First-principles data

Compound; Symmetry; Theory; Formation energy [eV/atom]
GaCu4Tb; Cmmm; r2SCAN; -0.33